First-principles data

At the r2SCAN+rVV10 level, Y2CuInO5 (space group P3m1) shows a V/N of 13.6 Å^3/atom.